Calculated properties

Within DFT (r2SCAN), ordered Sn0.7Ge0.3O2 [No. 65] is found to have a volume of 11 Å³ per atom.